Calculated properties

## (100)-oriented CrLi₂NaO₄ surface in I-42m, 5.0 Å slab
HISS results
calculated bandgap: 3.75 eV

## Ag₂RuV in P4/nmm
SCAN+rVV10 results
DOS within ~0.2 eV of E_F: 0.487 states/eV per atom

## ordered Cs₀.₇₅Rb₀.₂₅ScS₂ in R3m
MACE-MPA-0 (machine-learned potential) results
Debye temperature derived from elastic moduli: 295.3 K

## MnIn2SnO6 in R-3, neutral In vacancy, 30-atom cell
vdW-DF results
remark: not the ground state
DOS within ~0.4 eV of E_F: 0.068 states/eV per atom
spin polarization ratio near the Fermi energy: 96.55 %
total magnetic moment per cell: 12 Bohr magnetons
largest local spin magnetic moment μ_spin: 4.575 Bohr magnetons

## Ni₄MnGe, (100)-oriented film, roughly 11 angstroms thick, using the ordered phase's crystallographic axes
r²SCAN results
DOS within ~0.2 eV of E_F: 0.683 states/eV per atom
spin polarization ratio near the Fermi energy: -34.39 %
largest local spin magnetic moment μ_spin: 3.558 Bohr magnetons

## ScOI, point defect S(O) (site 2 of 2) in a sheet, site fraction 1/8
HISS results
remark: doubtful
conduction band minimum below the vacuum level: 3.33 eV

## Bi₂Se₃ in P-1, neutral point defect Cuᵢ, Bi-rich environment, 30 atoms per supercell
HSE06 results
remark: doubtful: it includes the strain energy of another functional's geometry
defect formation energy: 0.69 eV

## PtMoTiTa in I4/mmm
HSEsol results
calculated bandgap: 0.00 eV

## W₄V₅Nb in P4/mmm
MACE-MPA-0 (machine-learned potential) results
G_VRH: 54.11 GPa
Young's modulus E in the Hill approximation: 151.3 GPa
C11: 392.1 GPa
C12: 186.0 GPa
C13: 176.1 GPa
C33: 373.6 GPa

## ordered Cd₀.₂₅Hg₀.₂₅Zn₀.₅Te in I-4
LDA results
effective mass of electrons: 0.05 m0

## Rh₆LaSi₃Sb in P-6m2
HSEsol results
DOS within ~0.4 eV of E_F: 0.282 states/eV per atom

## Sc₄GeTe₄ in C2/m
LDA results
DOS within ~0.2 eV of E_F: 0.152 states/eV per atom

## BaCaN4 in C2
MGGAC results
DOS within ~0.4 eV of E_F: 0.467 states/eV per atom

## (100)-oriented CuY₂Se surface in Cmcm, 15.4 Å slab
LDA results
DOS within ~0.2 eV of E_F: 0.807 states/eV per atom

## ScAgAs2 in P4/nmm, (100) surface, 9.6 Å film
HSE06 results
DOS within ~0.2 eV of E_F: 0.196 states/eV per atom

## AgLaMgCa in P4mm
GGA-PBEsol results
lattice parameter along the a axis: 3.775 angstrom
unit cell dimension c: 7.726 angstrom